Calculated properties

At the PET-OMat-S (machine-learned potential) level, Cu$_3$Co$_4$Si (I4/mmm) shows an elastic constant C44 of 133.0 GPa, a Poisson's ratio (Hill average) of 0.341, a longitudinal speed of sound in a polycrystal of 5.535 km/s, a transverse speed of sound in a polycrystal of 2.718 km/s and an elastic Debye temperature of 407.9 K.
At the PBEsol+D3(BJ) level, AlPSSe$_3$ (P1) shows a theoretical smallest direct gap of 1.729 eV.
At the DFT-r2SCAN level, La$_3$RhSe$_2$ (I4/mmm) shows a volume of 28.3 Å³/atom.
At the DFT-r2SCAN level, EuNiCu$_2$ (R3m) shows a volume of 17.9 Å³/atom.
According to DFT-HSE06, MgZnSnO4 (Cm) has a theoretical band gap of 3.61 eV.
At the MACE-MPA-0 (machine-learned potential) level, Pt2TeSe (P4/mmm) shows an energy of formation of -0.12 eV/atom.
According to DFT-HSE06, CsRbBr$_2$Cl$_4$ (R$\bar{3}$m) has a theoretical smallest direct gap of 3.970 eV, a shear modulus (Hill average) of 4.25 GPa, a Young's modulus (Hill average) of 11.17 GPa, an elastic constant C11 of 14.93 GPa, an elastic constant C12 of 8.16 GPa and an elastic constant C13 of 4.27 GPa.
At the PET-OMat-S (machine-learned potential) level, WRh$_7$ (Fm$\bar{3}$m) shows a longitudinal speed of sound in a polycrystal of 5.802 km/s, a transverse speed of sound in a polycrystal of 3.254 km/s and an elastic Debye temperature of 445.0 K.
According to r²SCAN+rVV10, Mn$_2$CoSi (F$\bar{4}$3m) (cell parameters taken from Mn$_2$CoZn) has a density of states within about 0.2 eV of the Fermi level of 0.619 states/eV per atom, a mean Fermi velocity of 3.582 10⁵ m/s, a spin polarisation near the Fermi level of -42.22 % and a largest spin moment on one atom of 3.715 μB.
According to DFT-HSE06, CdCr$_2$GeO$_6$ (R3) has a theoretical band gap of 3.97 eV.
At the DFT-PBEsol level, Ba$_2$ULi$_2$S$_5$ (C2/m) shows a volume of 23.4 Å³/atom.
According to DFT-PBEsol, U$_3$Si$_2$C$_2$ (I4/mmm) has a net moment of 0.56 μB/atom.
At the SCAN level, Hf$_2$Co$_6$B (Fm$\bar{3}$m) ((001)-plane biaxial strain: -1.5%) shows a net moment of 0.32 μB/atom.
At the DFT (LDA) level, Hf$_3$Si$_4$C$_2$Ge$_5$ (R3m) shows a density of states within about 0.4 eV of the Fermi level of 0.461 states/eV per atom.
At the SevenNet-l3i5 (machine-learned potential) level, Na$_4$Co$_3$IrTe$_8$ (R$\bar{3}$m) shows a volume of 28.3 Å³/atom.
At the MACE-MPA-0 (machine-learned potential) level, Sr2PdAg (P4/mmm) shows a volume of 28.3 Å³/atom.